DFT results

Q: What does optB88-vdW//rev-vdW-DF2 give for SiN adsorbed on Rh(211) (remark: the same calculation in rev-vdW-DF2 missed its lab check)?
A: The formation energy taking NH3(g), SiH4(g) and H2(g) as reference states is -1.53 eV.

Task: estimate the HSE06-D3(BJ)//r2SCAN+rVV10 result for the reaction O-H* + MoOCl4 → O-MoCl4(OH)* on methylated amorphous SiO2 (a model of SiOCH), with 2.8 Si-CH3 and 1.4 OH per nm² (1.45 nm² cell) (remark: r2SCAN+rVV10 missed its lab check on barriers; one patch of a glass that a learned potential made; the slab may have a lower form).
Answer: surface reaction barrier starting from the adsorbed state 1.57 eV and ETS − E(separated reactants) 0.67 eV

Q: What does DFT-r2SCAN give for an O atom (neighbours Ga at 1.90 Å (which has 4 O), Zn at 2.00 Å (4 O), In at 2.21 Å (5 O), In at 2.51 Å (5 O); 2.5 Å from the defect) at interstitial H (charge -1; as H on metal; nearest metals Ga at 1.6 Å, Ga at 2.0 Å, Ga at 2.8 Å, Zn at 3.3 Å and In at 3.4 Å) in a-InGaZnO4 (low density, 4.75 g/cc) (remark: such values missed their lab check; a learned potential made the glass; usually not the lowest form at this charge)?
A: The ¹⁷O C_Q is 3.28 MHz and the asymmetry parameter η of the electric field gradient tensor is 0.70.

Task: estimate the one-shot HSE06 on r2SCAN+rVV10 orbitals and geometries result for a free-standing (0001) film of 4 cation layers cut from wurtzite (P63mc) GaN (2×2 cell, with 3 × (F⁻ added on the positive face and H⁺ added on the negative face) per 35 Å² cell) (remark: not checked against measurements; sensitive to the arrangement of H; the k-mesh can miss a band edge).
Answer: bulk-based EA of the positively polarized surface 4.95 eV and bulk-based EA of the negatively polarized surface 1.74 eV

Q: What does ωB97M-V//r2SCAN+rVV10 give for tetrakis(dimethylamido)hafnium adsorbed on a full inhibitor layer of hexanethiol (bound by HexSH + OH* → C6H13S* + H2O; 4.2 per nm²) on OH-terminated amorphous HfO2 (6.7 OH nm⁻²) (in-plane cell area 1.19 nm²) (remark: not checked against measurements; one patch of a glass that a learned potential made)?
A: The energy of molecular adsorption, with negative values meaning bound is -0.87 eV.

Q: What does harmonic transition-state theory on r2SCAN+rVV10//rev-vdW-DF2 give for the bond-breaking step CO2* → CO* + O* on oxygen-precovered ruthenium (0001), 5.9 O nm⁻² (slab cell with a surface area of 1.02 nm²) (remark: the same calculation in rev-vdW-DF2 missed its lab check on clean surfaces' barriers; the barrier may be too high, as the path starts above the reactants' lowest state)?
A: The log10 of the rate constant of the forward reaction in s⁻¹ at 200 °C is 2.7, the log10 of the rate constant of the forward reaction in s⁻¹ at 300 °C is 4.2, the log10 of the rate constant of the forward reaction in s⁻¹ at 400 °C is 5.3, the log10 of the reverse reaction rate per site in s⁻¹ at unit coverages and 300 °C is -2.2 and the log10 of the unblocked reaction probability per gas-surface encounter at 300 °C (no blocking by the layer) is -6.4.

Q: What does LAK ΔSCF on r2SCAN geometries give for a metal with a share of the trapped electrons at interstitial H (charge -1; with two electrons trapped on metals) in amorphous InGaZnO_x (In/Ga/Zn molar ratio 1/3/2) (remark: not checked against measurements; a learned potential made the glass; some sites may ionize in a larger cell; some sites include a lasting rearrangement of the glass; most sites are probably less stable than at charge +1)?
A: The 1σ scatter in ΔEB(In 3d) over 14 sites where the atom is In is 0.23 eV.

Task: estimate the ωB97M-V//ωB97X-D3(BJ) result for gaseous LiH (name: lithium hydride).
Answer: H 1s character of the orbital vacated on vertical ionization 77 %, Li 2s character of the orbital vacated on vertical ionization 20 % and root-mean-square radius of the orbital emptied on vertical ionisation 1.3 Å

Q: What does r2SCAN-D4/SMD//B3LYP-D4 with no outer waters give for the aqueous conversion of [CdCl3(H2O)3]⁻ (distorted octahedral, singlet) to [CdCl3(H2O)]⁻ (tetrahedral, singlet) (equation balanced using liquid H2O) (remark: not checked against measurements)?
A: The standard Gibbs energy change at 25 °C is -18.7 kJ mol⁻¹.

Q: What does RPBE at r2SCAN's lattice give for a defect pair of the In vacancy and H at an interstitial site in cubic indium oxide (C1-symmetric defect with net charge -2)?
A: The H–O bond length at the defect is 1.005 Å and the H···A distance (A = nearest acceptor faced by the defect H, here O) is 1.778 Å.

Q: What does r2SCAN+rVV10 give for AlCl3 adsorbed on amorphous Al2O3 (F: 7.2 nm⁻²) (0.90 intact molecules per nm²) (remark: not checked against measurements; one small patch, and a learned potential made the glass; the surface is metastable, as it has a lower form; a bond of the surface opens)?
A: The adsorption energy per half Al2Cl6 molecule consumed, free Al2Cl6 as reference is -1.25 eV.

Q: What does HSE06 on r2SCAN geometries give for an O atom (bonded to 1 Ga and 2 Zn at 1.84 to 1.93 Å) (the higher in coupling of 2 such) in amorphous InGaZnO_x (In/Ga/Zn molar ratio 1/1/2) (defect-free quenched configuration #5) (remark: such values missed their lab check; a learned potential made the glass)?
A: The ¹⁷O C_Q is 4.56 MHz.

Q: What does DFT-r2SCAN give for a Zn atom (bonded to 5 O; 3.88 Å from the defect) at interstitial H (charge -1; as H on metal; nearest metals Zn at 1.7 Å, Zn at 1.7 Å, Zn at 1.8 Å, In at 2.9 Å and Zn at 3.3 Å) in amorphous InGaZnO_x (In/Ga/Zn molar ratio 5/1/6) (remark: such values missed their lab check; a learned potential made the glass; usually not the lowest form at this charge; includes a lasting rearrangement of the glass)?
A: The ⁶⁷Zn NQCC (C_Q) is 22.2 MHz and the asymmetry parameter η of the electric field gradient tensor is 0.59.

Q: What does ωB97M-V/SMD//B3LYP-D4 give for Si–Ge oxidation by H2O2(aq) in SiGe modeled as the Si(GeH3)3-GeH3 cluster (extra explicit H2O: 3, etchant: 1 mol/L, reaction type: multistep oxidation) (remark: this method missed its lab check; ωB97M-V's barriers for Ge and SiGe are far above those from measured etch rates)?
A: The gas-phase electronic term ΔE‡_gas of the Gibbs energy of activation at 25 °C is 59.5 kJ mol⁻¹, the solvation part of ΔG_act (continuum model, T = 25 °C) is 24.9 kJ mol⁻¹, the zero-point energy contribution to the Gibbs free energy of activation at 25 °C is -4.3 kJ mol⁻¹, the thermal enthalpy term ΔH‡_therm of the Gibbs energy of activation at 25 °C is 0.4 kJ mol⁻¹ and the entropic component of the activation free energy (−TΔS, 25 °C) is 54.7 kJ mol⁻¹.

Task: estimate the r2SCAN on r2SCAN+rVV10 geometries result for one H2O molecule in amorphous TiO2 (at one cell's bottleneck, in a ring of 5 Ti and 5 O atoms, centred 1.4 Å from the nearest atom of the undisturbed glass, closest contact H to O 1.41 Å) (remark: not checked against measurements; a learned potential made the glass; bonds of the glass change; for the intact gas, which may also react with the glass).
Answer: ETS − E_gas for permeation (TS: highest point of the easiest path through the glass, gas: free-gas reference state) 1.08 eV and diffusion activation energy ED (maximum along the most favourable pathway through the glass, measured from the most stable site) 1.59 eV

Q: What does ωB97M-V//ωB97X-D3(BJ) give for the gas-phase dissociation Mo(NMe2) → Mo + NMe2 (remark: not checked against measurements)?
A: The energy required to break the bond at T = 0 K is 2.18 eV.

Q: What does ωB97M-V//ωB97X-D3(BJ) give for the gas-phase dissociation HfF(NMe2)⁺ → HfF + NMe2⁺ (remark: not checked against measurements; a ground state's spin is unsure; the ion is taken intact, though it has a lower isomer)?
A: The energy of dissociation at 0 K is 6.05 eV.

Q: What does r2SCAN+rVV10 give for La-substituted m-phase HfO2 (P21/c) with a La cation fraction of 6.25% and a compensating O-vacancy fraction of 1.56% (polar-phase (111) in-plane lattice, ε∥ = -3%, this phase in its lowest-energy epitaxial orientation, single quasirandom Hf30La2O63 supercell)?
A: The CN_eff(La) is 6.2, the average first-shell bond length of La is 2.350 Å, the CN_eff(Hf) is 6.4, the average first-shell bond length of Hf is 2.108 Å, the CN_eff(O) is 3.3 and the average first-shell bond length of O is 2.115 Å.

Q: What does rev-vdW-DF2//r2SCAN+rVV10 give for H2S adsorbed on hydroxylated rutile SnO2(110), with 4.7 terminal OH and 4.7 bridging OH per nm² (0.78 intact molecules per nm²) (remark: not checked against measurements; depends on the slab's thickness)?
A: The E_slab+ads − E_slab − E_ads,free is -0.36 eV.

Task: estimate the rev-vdW-DF2//r2SCAN+rVV10 result for the reaction Si2H6(g) → SiH3* + SiH3* (dissociative adsorption) at the two atoms of one dimer (bare Si and bare Si) on H-terminated Si(001)-(2×1) apart from the reaction site, with one C atom in the nearest equivalent top-layer site not bonded to the reaction site (in-plane supercell area 2.36 nm²) (remark: not checked against measurements).
Answer: precursor-state adsorption energy before reaction (negative = bound) -0.39 eV and reaction energy from separated reactants to product -2.46 eV

Q: What does DFT-HSE06 give for the V_O+H complex in a-InZnO with In:Zn = 1:5 (remark: a learned potential made the glass; not checked against measurements; leaves out levels buried in the valence band; some of its traps are shallow in r2SCAN, and may ionise in a larger cell)?
A: The site-to-site standard deviation of the filled Kohn-Sham defect level, q = -1 is 0.35 eV.

Task: estimate the PBE0-D3(BJ) result for gaseous InMe2(CF3).
Answer: electric dipole moment 3.60 D, ε_HOMO -7.59 eV, calculated E_gap (HOMO-LUMO) 6.03 eV, ZPE 219.5 kJ mol⁻¹, standard molar entropy at 298 K 451 J/(mol K) and strongest IR band position (harmonic) 1057 cm^-1

Q: What does DFT-HSE06 give for P on As's site next to a vacancy of As in zinc-blende GaAs in F-43m (in the lowest form on its migration path) (remark: the same calculation in r2SCAN missed its lab check)?
A: The minimum principal component of the elastic dipole tensor, charge state -1, Fermi level at the valence band maximum (positive for expansion) is -18.8 eV, the middle of the three eigenvalues of the elastic dipole P, charge state q = -1, Fermi level pinned at the VBM, P > 0 for expansion is -18.7 eV and the maximum principal elastic dipole, charge -1, EF − E_VBM = 0 (positive for expansion) is -4.1 eV.

Q: What does DFT-r2SCAN give for slip by 1/6[11-2] on (111) in AlAs in F-43m (in the glide set, under 2% compressive biaxial strain in the plane)?
A: The length of the slip vector, b is 2.272 Å.